Simulation summary

According to r2SCAN+rVV10 with HSE06 band edges, a rhombohedral Ba$_2$PCl(0001)/TiSi2-type RuAl$_2$(001) junction has a valence-band edge of the film above that of the substrate of -0.661 eV and a conduction-band edge of the film above that of the substrate of 0.561 eV.